Within PBEsol ΔSCF on r2SCAN geometries, an added Al atom (bonded to 5 O at 1.77 to 2.02 Å; 3.3 Å into the monoclinic HfO2(010) from the electrode's outer plane) at Al on Hf's site (3.3 Å into the monoclinic HfO2(010) from the electrode's outer plane) in a stack of m-phase HfO2(010) film between TiN(001) contacts (remark: atoms' shifts narrowly missed their lab check; one small model of the interface; the stack has a lower, rebuilt form; the oxide's binding energies are probably too high) is found to have an Al 2p CEBE (zero at E_F, scale calibrated to one measured line) of 75.10 eV.